Calculated properties

* MgLa2GaN (magnesium lanthanum gallium nitride) in P4/mmm: HISS volume 22.7 Å^3/atom